AlB4N4P (space group Cm) | PET-OMat-S (machine-learned potential) | vL (polycrystal) 12.70 km/s | shear sound speed (polycrystalline) 7.917 km/s | elastic-constant Debye temperature TD 1306 K
Ta₂SiGe₃ (space group Amm2, orthorhombic) | GGA-PBEsol | density of states within about 0.4 eV of the Fermi energy 0.279 states/eV per atom | max. Γ phonon freq. (computed cell) 294.6 1/cm | mixing energy relative to TaGe₂ and TaSi₂ in the I4/mmm structure 13.72 meV per atom
SrNi6P2 (space group P4/mmm), neutral Ni vacancy (14-fold site), 36-atom cell | PBEsol+DMFT | max. long-lived d moment (PM state) 0.401 μ_B | largest instantaneous d-electron local moment 1.039 μ_B
Mg2Zn3O5 (space group C2) | SCAN+rVV10 | volume 11.7 Å3/atom
ScTiNi2 (space group P4/mmm), Pt substituting for Ni, 12.5% Pt | r²SCAN | density of states within about 0.4 eV of the Fermi energy 0.851 states/eV per atom
Ga₃BN₃P (space group P3m1, trigonal), neutral boron antisite on the phosphorus site (B_{P}), 32-atom supercell, referenced to the pure elements | r2SCAN+D4 (remark: doubtful) | E_f 3.18 eV
FeNbF₆ (space group Fm3̄m, cubic), neutral missing iron atom (V_{Fe}), 32-atom simulation cell | LDA | density of states within about 0.4 eV of the Fermi energy 0.453 states/eV per atom | spin polarization around the Fermi energy -83.91 % | net magnetic moment of the simulation cell (spin only) 10 μ_B | largest local spin magnetic moment μ_spin 3.529 μ_B
KZnP (space group P-6m2) | LDA (remark: doubtful: it includes the strain energy of another functional's geometry) | heat of formation -0.46 eV atom⁻¹
MgHgI₂ (space group P6₃/mmc, hexagonal), neutral missing mercury atom (V_{Hg}), 32-atom supercell, referenced to the pure elements | PET-OMat-S (machine-learned potential) | E_f -0.05 eV
Ca₂CoIn₈ (space group P4/mmm, tetragonal), neutral indium interstitial (Inᵢ), 33-atom supercell, referenced to the pure elements | GGA-PBEsol | E_f 1.65 eV
MgTi2Nb (space group P4/mmm), (110) surface, 7.0 Å film | GGA-PBEsol | workfunction 4.28 eV
zirconium disilicide (space group C2/c, monoclinic), substitutional vanadium on the zirconium site, 1 out of 10 | HSE | substitution energy 1.97 eV